Calculated properties

Within r2SCAN+rVV10 with HSE06 band edges, P63/mmc MoS2(0001) on Fm-3m HfO2(111) is found to have a valence band offset (MoS2 relative to HfO2) of 2.23 eV and a conduction band offset (MoS2 relative to HfO2) of -1.76 eV. Measurements on the interface of HfO2 with MoS2 find a conduction band offset of 1.52 eV (HfO2's edge is the higher, monolayer MoS2).